Computed values

Q: What does SevenNet-l3i5 (machine-learned potential) give for Cd₄HgSeTe₄ (R3m) (ε_biax = +1.5% in the (0001) plane) (remark: without LO-TO splitting)?
A: The ω_max(Γ) is 164 cm⁻¹.

Q: What does SOGGA give for HgSrSi (P6₃/mmc) (under uniaxial strain of +0.8% in the [0001] direction) (remark: without LO-TO splitting)?
A: The ω_max(Γ) is 274 cm⁻¹.